Computed values

Crystal, System, Method, Length of the newly formed Si-Si bond in the product [Å]
otherwise H-covered Si(001)-2×1 with rebonded SB steps, "reaction SiH2Cl* + H* → SiH2* + HCl(g) (elimination from an adsorbed fragment; the group's Cl leaves with the other site's H, and its Si atom bonds to that site) at two neighbouring rebonded atoms at a step's foot (Si-SiH2Cl and Si-H), 4.73 nm² cell", r²SCAN+rVV10, 2.41